Calculations on the reaction of adsorbed MoO2Cl2 with adsorbed SiH3 to form adsorbed MoO2Cl and SiH3Cl on Mo(321) with harmonic transition-state theory on RPBE//rev-vdW-DF2 (remark: only an estimate, as no saddle converged; further bonds break past the saddle) yield a log10 of the forward rate constant in s⁻¹ at 200 °C, per site at unit coverages of -4.0, a log10 of the forward rate constant in s⁻¹ at 300 °C, per site at unit coverages of -0.8, a log10 of the forward rate constant in s⁻¹ at 400 °C, per site at unit coverages of 1.4 and a log10 of the reverse rate constant in s⁻¹ at 300 °C, per site at unit coverages of 8.5.